First-principles data

ScKSeS (P2/m, #10) by HSE06 -> calculated band gap 2.43 eV
SnBrCl (Pnma) by HSE06 -> calculated band gap 3.36 eV
Sr6Si2NH (R3, #146) by r2SCAN -> calculated band gap 0.00 eV
LaBi3O4S2 (Amm2) by HSE06 -> calculated band gap 2.69 eV
Cs2W3O12Te (P63, #173) by HSE06 -> calculated band gap 4.09 eV
AuSiP (R3m, #160) by DD-r²SCANH with spin-orbit coupling -> calculated band gap 1.30 eV
ScTa2O2N3 (Cmcm) by r2SCAN -> calculated band gap 1.84 eV
Na2H2O (Pm, #6) by PBEsol -> calculated band gap 3.60 eV